a-Al2O3 (7.2 OH/nm²), reaction ZnEt2 → ZnEt* + Et* (ZnEt2 = diethylzinc), 1.11 nm² supercell, gas pressure 10 Pa by transition-state theory on ωB97M-V//r²SCAN+rVV10 (remark: r2SCAN+rVV10 missed its lab check on sticking probabilities; an approximate top, which may be no true saddle; one patch of a glass that a learned potential made; other bonds change too; the slab has a lower form; with estimated vibrations) -> log k (base 10, k in s⁻¹) for the surface reaction from the adsorbed state at 250 °C 1.9
a-HfO2 (6.7 OH/nm²), reaction acetone → C3H5O* + H* (as an enolate), 1.19 nm² supercell, gas pressure 10 Pa by transition-state theory on rev-vdW-DF2//r²SCAN+rVV10 (remark: this method missed its lab check on sticking probabilities; one patch of a glass that a learned potential made; with estimated vibrations) -> log k (base 10, k in s⁻¹) for the surface reaction from the adsorbed state at 250 °C 4.6
a-WO3 with 4.1 OH/nm² (W native oxide model), reaction MoCl5 → MoCl4* + Cl* at a full inhibitor layer of butylphosphonic acid (bound by BuPO3H2 + OH* → PC4H10O3* + H2O; 1.4 per nm²), 1.46 nm² supercell, gas pressure 10 Pa by transition-state theory on optB88-vdW//r²SCAN+rVV10 (remark: not checked against measurements; from a constrained structure, not a true saddle; one patch of a glass that a learned potential made; the top may be a constrained point on the way into the layer; with estimated vibrations) -> log k (base 10, k in s⁻¹) for the surface reaction from the adsorbed state at 400 °C 8.6
clean (100)-oriented TiN surface, reaction RuCpEt(CO)2 → Ru(C5H5)Et(CO)* + CO* (RuCpEt(CO)2 = dicarbonyl(cyclopentadienyl)(ethyl)ruthenium) at a full inhibitor layer of aniline (bound by aniline → C6H6N* + ½ H2; 4.5 per nm²), less one molecule per cell,, 1.78 nm² supercell, gas pressure 10 Pa by transition-state theory on optB88-vdW//r²SCAN+rVV10 (remark: not checked against measurements; from a constrained structure, not a true saddle; with estimated vibrations) -> log k (base 10, k in s⁻¹) for the surface reaction from the adsorbed state at 250 °C -7.8
amorphous SiO2 with 4.1 OH per nm², reaction O-H* + RuCpEt(CO)2 → O-RuEt(CO)2* + CpH (RuCpEt(CO)2 = dicarbonyl(cyclopentadienyl)(ethyl)ruthenium) at a full inhibitor layer of bis(dimethylamino)dimethylsilane (bound by SiMe2(NMe2)2 + H* → SiC4H12N* + C2H7N; 2.1 per nm²), less one molecule per cell,, 1.45 nm² cell, gas at 10 Pa by transition-state theory on optB88-vdW//r²SCAN+rVV10 (remark: not checked against measurements; one patch of a glass that a learned potential made; the reference layer relaxed to a lower form; the slab has a lower form; with estimated vibrations) -> log k (base 10, k in s⁻¹) for the surface reaction from the adsorbed state at 250 °C -6.4
clean ruthenium (0001) surface, reaction [C2H5O]* + RuCp2 → C5H5* + [C2H5O]Ru(C5H5) (RuCp2 = bis(cyclopentadienyl)ruthenium) at a full inhibitor layer of ethanol (bound by EtOH → C2H5O* + ½ H2; 5.7 per nm²), 1.57 nm² supercell, gas pressure 10 Pa by transition-state theory on rev-vdW-DF2//r²SCAN+rVV10 (remark: not checked against measurements; a lower path may exist; from a constrained structure, not a true saddle; with estimated vibrations) -> log k (base 10, k in s⁻¹) for the surface reaction from the adsorbed state at 250 °C -21.7
clean copper (111) surface, reaction Ru(chd)(CO)3 → Ru(CO)3* + chd* (Ru(chd)(CO)3 = tricarbonyl(1,3-cyclohexadiene)ruthenium) at a full inhibitor layer of 3-hexyne (bound by hexyne → C6H9* + ½ H2; 2.7 per nm²), less one molecule per cell,, 1.48 nm² supercell, gas pressure 10 Pa by transition-state theory on optB88-vdW//r²SCAN+rVV10 (remark: not checked against measurements; from a constrained structure, not a true saddle; the inhibitors move aside, over an unknown barrier; the top may be a constrained point on the way into the layer; with estimated vibrations) -> log k (base 10, k in s⁻¹) for the surface reaction from the adsorbed state at 250 °C 6.1
clean tungsten (110) surface, reaction Ta(NtBu)(NMe2)3 → Ta(NtBu)(NMe2)2* + NMe2* (Ta(NtBu)(NMe2)3 = (tert-butylimido)tris(dimethylamido)tantalum) at a full inhibitor layer of butanethiol (bound by BuSH → C4H9S* + ½ H2; 6.1 per nm²), 1.48 nm² supercell, gas pressure 10 Pa by transition-state theory on optB88-vdW//r²SCAN+rVV10 (remark: not checked against measurements; from a constrained structure, not a true saddle; with estimated vibrations) -> log k (base 10, k in s⁻¹) for the surface reaction from the adsorbed state at 250 °C -75.9
amorphous MoO3 with 4.1 OH/nm² (model of the native oxide on Mo), reaction O-H* + Hf(MeCp)2Me2 → O-Hf(MeCp)Me2* + MeCpH (Hf(MeCp)2Me2 = dimethylbis(methylcyclopentadienyl)hafnium), 1.46 nm² supercell, gas pressure 10 Pa by transition-state theory on rev-vdW-DF2//r²SCAN+rVV10 (remark: this method missed its lab check on sticking probabilities; an upper limit; from a constrained structure, not a true saddle; one patch of a glass that a learned potential made; with estimated vibrations) -> log k (base 10, k in s⁻¹) for the surface reaction from the adsorbed state at 250 °C 4.0
Si0.5Ge0.5(100)-(2×1):H (1 H per dimer atom), reaction Ge-H* + Si3H8 → Ge-SiH3* + SiH3(SiH3), 1.22 nm² supercell, gas pressure 10 Pa by transition-state theory on rev-vdW-DF2//r²SCAN+rVV10 (remark: this method missed its lab check on sticking probabilities; one random arrangement of the alloy; with estimated vibrations) -> log k (base 10, k in s⁻¹) for the surface reaction from the adsorbed state at 250 °C -7.3
clean c-TaN(100), distorted, reaction Ru(acac)3 → C15H20O6Ru* + H* (by C-H scission, on the surface's metal atoms; Ru(acac)3 = tris(acetylacetonato)ruthenium), 1.54 nm² supercell, gas pressure 10 Pa by transition-state theory on rev-vdW-DF2//r²SCAN+rVV10 (remark: this method missed its lab check on sticking probabilities; crowded by its periodic images; its electronic state is in doubt; the adsorbed molecule has a nearly broken bond; the ideal slab's distortion is peculiar to this cell; with estimated vibrations) -> log k (base 10, k in s⁻¹) for the surface reaction from the adsorbed state at 250 °C 6.2
Mo(110)-(2×1)-O (0.5 ML, threefold hollow sites), reaction Ru(tmm)(CO)3 → Ru(tmm)(CO)2* + CO* (Ru(tmm)(CO)3 = tricarbonyl(trimethylenemethane)ruthenium), 1.12 nm² supercell, gas pressure 10 Pa by transition-state theory on rev-vdW-DF2//r²SCAN+rVV10 (remark: this method missed its lab check on sticking probabilities; a lower, reacted state exists) -> log k (base 10, k in s⁻¹) for the surface reaction from the adsorbed state at 250 °C 8.9